When BaZnBiH [#156] is calculated with MACE-MPA-0 (machine-learned potential), the shear modulus (Hill average) is 23.37 GPa, the Young's modulus (Hill average) is 58.80 GPa, the elastic constant C11 is 80.51 GPa, the elastic constant C12 is 28.77 GPa, the elastic constant C13 is 25.62 GPa and the elastic constant C33 is 52.26 GPa.
When BeCd3Te4 [#38] is calculated with r2SCAN, the density is 5.584 g/cm³, the mean distance to the nearest neighbour is 2.653 Å, the lattice constant a is 4.459 Å, the lattice constant b is 8.964 Å, the lattice constant c is 12.75 Å and the mean distance from the Be site to its 4 nearest neighbours is 2.557 Å.